DFT results

crystal & symmetry & method & result \\
\hline
ZnH$_{4}$C$_{4}$O$_{4}$ & No. 15 & r²SCAN & hole mass (along a) 9.7 m_e; hole mass (along b) 14 m_e; hole mass (normal to the ab plane) 34 m_e \\
In$_{2}$RuI$_{8}$ & No. 12 & HSE & calculated band gap 2.0 eV \\
La$_{3}$MgRh & No. 12 & r²SCAN & plasma frequency 2.73 eV; rms Fermi velocity 3.20 ×10⁵ m/s; resistivity times mean free path 22.4 ×10⁻¹⁶ Ω m²; lowest plasma frequency 2.35 eV; highest plasma frequency 3.17 eV; resistivity times mean free path along best axis 16.5 ×10⁻¹⁶ Ω m² \\
Tl$_{2}$ReOCl$_{5}$ & No. 107 & r2SCAN + SOC & valence spin splitting 0.00 meV; conduction spin splitting 0.00 meV \\
LiTlUS$_{3}$ & No. 63 & r²SCAN & sizes of spin moments (with spin-orbit coupling, U) 1.78 μB; net spin moment (with spin-orbit coupling) 1.88 μB per formula unit \\
Ba2RhPtZn6 & Fm-3m & r²SCAN & highest NQR line (Zn) 12.4 MHz \\
CeMgGa & No. 189 & r²SCAN & interband ε2 (3 eV) 10; interband ε2 (5 eV) 8.0 \\
LaRuSi$_{2}$ & No. 11 & r²SCAN & interband ε2 (3 eV) 14; interband ε2 (5 eV) 9.5 \\